First-principles data

harmonic transition-state theory on r2SCAN+rVV10//rev-vdW-DF2 gives H2O(ads) → OH(ads) + H(ads) on Mo(321) at a F precoverage of 10.8 nm⁻² (periodic surface cell of 1.11 square nanometres) (remark: the same calculation in rev-vdW-DF2 missed its lab check on clean surfaces' barriers; the barrier may be too high, as the path starts above the reactants' lowest state; the layer rearranges into a higher form than its reference, and a lower one may exist) a log10 of the forward rate coefficient in s⁻¹ at 200 °C of 4.9, a log10 of the forward rate coefficient in s⁻¹ at 300 °C of 6.1, a log10 of the forward rate coefficient in s⁻¹ at 400 °C of 7.0, a log10 of the reverse rate constant in s⁻¹ at 300 °C, per site at unit coverages of -1.2 and a log10(reaction probability per collision from the gas) at 300 °C, site blocking by the layer ignored of -4.4. optB86b-vdW on r2SCAN geometries gives Mn incorporated on the Pt sublattice (Mn_Pt) in PtAl2 (Fm-3m) (chemical potentials bounded by the elemental phases or spontaneous vacancy formation, competing compounds not considered) (remark: not checked against measurements) a solution energy of Mn under Pt-rich conditions, relative to bulk Mn of 3.23 eV and a solution energy of Mn under Al-rich conditions, relative to bulk Mn of 0.58 eV. LAK on r2SCAN geometries predicts that a Ga atom (bonded to 4 O; 2.77 Å from the defect) at an O vacancy (charge +2; the missing O was bonded to 3 In; nearest metals In at 2.2 Å, In at 2.4 Å, In at 2.7 Å, Ga at 2.8 Å and Zn at 3.3 Å) in amorphous In-Ga-Zn oxide (In:Ga:Zn = 2:3:1) (remark: such values missed their lab check; a learned potential made the glass) has a nuclear quadrupole coupling constant C_Q of ⁷¹Ga of 11.5 MHz. optB86b-vdW on r2SCAN geometries predicts that vacancy-assisted Fe migration in TaN (P-6m2) (replacing tantalum, with a tantalum-site vacancy as its partner) (remark: the same calculation in r2SCAN missed its lab check) has an activation energy for diffusion with a frozen-in vacancy concentration of 2.78 eV. transition-state theory on RPBE//r2SCAN+rVV10 gives the reaction O-SiHCl(OH)* + H2O → O-SiH(OH)2* + HCl (co-reactant's ligand exchange; following O-H* + SiHCl3 → O-SiHCl2* + HCl and then O-SiHCl2* + H2O → O-SiHCl(OH)* + HCl; the grafted Si is bonded to one O of the surface) on SiO2(101) (α-cristobalite, 4.9 single silanols/nm²) (computational cell spanning 1.63 nm^2) (remark: r2SCAN+rVV10 missed its lab check on barriers; a higher saddle may lie on the way; this method's largest rise lies between other states) a base-10 log of the elementary-step rate constant, in s⁻¹, from the adsorbed initial state at 300 °C of 2.8 and a base-10 log of the elementary-step rate constant, in s⁻¹, from the adsorbed initial state at 400 °C of 4.1. DFT (PBEsol) gives diffusion of the Ge interstitial or interstitialcy along the Σ13 (510)[001] symmetric tilt grain boundary in diamond-cubic Si (defect charge state 0) (remark: not checked against measurements) a migration barrier along [001] of 0.56 eV, a migration barrier along [1-50] of 0.94 eV, an excess migration barrier over bulk for the easiest direction of 0.06 eV and a migration barrier in the easiest direction minus the bulk's, plus the segregation energy of -1.35 eV. r2SCAN-D4//ωB97X-D3(BJ) predicts that the gas-phase dissociative electron attachment e⁻ + Hf(OMe)4(NMe3) → Hf(OMe)3(NMe3) + OCH3⁻ (remark: not checked against measurements) has a reaction threshold energy from thermochemistry at 0 K of 3.53 eV. PBEsol on HSE06 geometries predicts that a pair made of vanadium incorporated on the Si sublattice and B incorporated on the Si sublattice in 4H-SiC (P6_3mc) (4H polytype, charge -1, spin 1/2, on the hexagonal site of Si and the quasi-cubic site of Si, about C1 symmetry, nucleus: C with 1 B at 1.73 Å, 2 Si at 1.87 to 1.88 Å and 1 V at 1.95 Å, 1.95 Å from the atom with the most spin) has an A_iso(¹³C) of -13.3 MHz, a dipolar part of the ¹³C hyperfine interaction, (A∥ − A_iso)/2 of 1.53 MHz and a Voronoi atomic spin population ρ of -0.010 electrons. DFT (r2SCAN) predicts that an O atom (neighbours Zn at 1.92 Å (which has 3 O), Zn at 1.94 Å (4 O), Zn at 2.00 Å (4 O), In at 2.10 Å (5 O); 3.43 Å from the defect) at interstitial H (charge -1; as H on metal; nearest metals Zn at 1.6 Å, Zn at 1.9 Å, In at 2.0 Å, Zn at 2.2 Å and In at 3.4 Å) in amorphous oxide with a metal composition of In:Ga:Zn = 5:1:6 (remark: not checked against measurements; a learned potential made the glass; usually not the lowest form at this charge; without the cell's charged background, about 0.2 eV higher per unit of positive charge; with the core hole its sign may differ) has an initial-state O 1s core-level shift (CLS) from the mean O binding energy in the defect-free film of 0.65 eV and a ΔEB(O 1s, initial state) with respect to the same site in the defect-free cell of 0.44 eV. TASK on r2SCAN geometries gives I-doped ZnSe (F-43m, 6.25% of Se sites substituted, 1.4×10²¹ cm⁻³) (neutral dopants arranged periodically, fixed undoped r2SCAN cell, without spin-orbit interaction) (remark: not checked against measurements) a number of free electrons donated by each dopant atom of 1. DLPNO-CCSD(T)/CBS//B3LYP-D4 plus ωB97M-V/SMD solvation gives Si-Si oxidation in SiH(OH)2-SiH3 (Si cluster model) by aqueous H2O2 + HF (3 more explicit waters, c(etchant) = 1 mol/L, etchant preassembled, oxidation in multiple steps) (remark: this method missed its lab check; the change with temperature is unreliable) a decadic logarithm of the Eyring–Polanyi rate per bond in s⁻¹ at 80 °C with the pre-formed etchant complex at 1 mol dm⁻³ of -1.9. r2SCAN with half a core hole gives an O atom (of a hydroxyl; neighbours Ga at 1.96 Å (which has 5 O), Ga at 2.05 Å (6 O), Ga at 2.14 Å (5 O); H at 0.992 Å; 0.99 Å from the defect) at interstitial H (charge +1; as a hydroxyl; nearest metals Ga at 2.4 Å, Ga at 2.4 Å, Ga at 2.5 Å, Ga at 2.5 Å and Ga at 2.6 Å) in amorphous-phase Ga2O3 (broadening = 1 eV, energy calibrated to expt. ZnO peak) (remark: not checked against measurements; a learned potential made the glass) an O K-edge XAS peak cross-section (1st of 3 peaks) of 0.81 Mb, an O K-edge XANES peak height (absolute cross section, 2nd of 3 peaks) of 1.60 Mb and a σ_peak (O K-edge XAS, peak 3 of 3) of 0.77 Mb. optB88-vdW//rev-vdW-DF2 gives atomic N on the (111) facet of Rh precovered with 2.5 N,N′-dimethylacetamidinate ligands per square nanometre (1.57 nm² cell, Me-amd: N,N'-dimethylacetamidinate) (remark: the same calculation in rev-vdW-DF2 missed its lab check on clean surfaces; the clean surface's cell may differ in width) a change in adsorption energy relative to the clean surface (positive = weaker binding) of -0.03 eV. LC-ωPBE-D3(BJ)/SMD//B3LYP-D4 with no outer waters gives the aqueous half-reaction [MoO3F(H2O)]⁻ + H2O + H⁺ + e⁻ → [MoOF(OH)3(H2O)]⁻ (remark: the same calculation in ωB97M-V/SMD missed its lab check; the method's mean absolute error on like measurements is 0.44 V) a standard electrode potential vs SHE of 0.16 V. RPBE on r2SCAN geometries predicts that vacancy-assisted Na migration in NbB2 (P6/mmm) (replacing niobium, with a niobium-site vacancy as its partner) (remark: the same calculation in r2SCAN missed its lab check) has an activation energy for diffusion with a frozen-in vacancy concentration of 6.14 eV. ωB97M-V/SMD//B3LYP-D4 gives the third transition state in the aqueous cleavage of the Si-O bond of SiH(SiH3)2-OH (a cluster model of silicon) by water (3 further explicit waters, in pure water, associative path; at this point: Si-O breaks) a WBI of the Si–O bond to the leaving group of 0.43, an IAO net charge q(Si) of the central atom of 0.77 e and an IAO atomic charge on the departing O atom of -0.71 e. DFT (r2SCAN) gives P substituting for Mo at the metastable form of the coincidence interface of tetragonal MoSi2(110) with O-terminated α-quartz SiO2(0001) (one solute atom per 1.59 nm², matched at 9:7 surface cells, rotated by 19°, SiO2 strained by 4.4% and 4%) (remark: this method missed its lab check; an idealized interface, with no sites tried inside the SiO2; the partner has distorted; the clean interface may be only metastable; the host has moments that may be an artifact; the conductor would break within itself first; the fracture surfaces are metastable; the bare oxygen-rich face may have a lower form) a Rice-Wang change in work of separation per solute atom, solute on the MoSi2 fracture surface (negative if embrittling) of -0.31 eV and a segregation-induced change in W_sep per unit area (solute staying on the MoSi2 fracture surface) of -0.03 J/m². r2SCAN on r2SCAN+rVV10 geometries predicts that the adsorbed product of the step O-Zr(C5H5)(NMe2)2* + H2O → O-Zr(C5H5)(NMe2)(OH)* + HNMe2 (earlier: ZrCp(NMe2)3 binds at O-H and loses NMe2 as HNMe2) on hydroxyl-terminated hexagonal La2O3(0001) with a surface OH density of 10.0 nm⁻² (θ = 0.83 nm⁻²) (remark: one of several forms of this termination; the surface is metastable, as it has a lower form; the product may have lower forms) has an adsorption-induced vacuum level shift ΔE_vac (relative to the surface without adsorbate) of 0.77 eV. r2SCAN+rVV10 gives octafluorocyclobutane adsorbed on amorphous HfO2 with 6.7 F per nm² (coverage 0.84 × 10¹⁴ cm⁻², molecular state) (remark: not checked against measurements; one small patch, and a learned potential made the glass; the surface is metastable, as it has a lower form) an electronic adsorption energy ΔE_ads, exothermic negative of -0.72 eV. rev-vdW-DF2 predicts that SiH3SiH2SiH2 on Si-terminated Mo3Si(110) with 5.9 I atoms per nm² preadsorbed (periodic surface cell of 1.35 square nanometres) has a net QTAIM charge on the adsorbate of 0.06 e, a work function shift upon adsorption of 0.20 eV and a highest harmonic wavenumber of the adsorbate of 2177 cm^-1. DFT (r2SCAN) predicts that a Zn atom (bonded to 3 O; to 4 O without the defect; 1.73 Å from the defect) at an O vacancy (charge 0; the missing O was bonded to 1 In and 2 Zn; nearest metals Zn at 1.6 Å, Zn at 1.7 Å, In at 1.8 Å, Zn at 2.8 Å and In at 3.0 Å) in amorphous oxide with a metal composition of In:Ga:Zn = 1:1:4 (remark: such values missed their lab check; a learned potential made the glass; the sign means little, as η is near 1) has a ⁶⁷Zn quadrupole coupling constant (C_Q) of 9.7 MHz and an electric-field-gradient (EFG) asymmetry η of 0.98. ωB97X-D3(BJ) predicts that the Ga(C2H5)3 + GeH4 → GaH(C2H5)2 + GeH3CH2CH3 TS (ligand exchange, gas phase) (singlet pathway) has a length of the developing germanium–carbon bond of 2.36 Å and a MBO(Ge···C) for the bond being formed of 0.48. hybrid DFT (HSE06) predicts that Ir incorporated on the Mg sublattice (Ir_Mg) in rutile MgF2 (P4_2/mnm) (remark: a charge may not be stable) has a q_min (lowest stable charge state) of -3 e. hybrid DFT (HSE06) predicts that vanadium (V, which isn't a vacancy) on Si's site in ZrSiO4 (I41/amd) (remark: less sure for a partly filled d or f shell; the host's gap may be too narrow; this method missed its lab check) has a (+1/0) charge transition level above the VBM of 3.19 eV, a (+1/0) charge transition level below the CBM of 3.27 eV, a (0/-1) charge transition level above the VBM of 4.12 eV and a (0/-1) charge transition level below the CBM of 2.34 eV.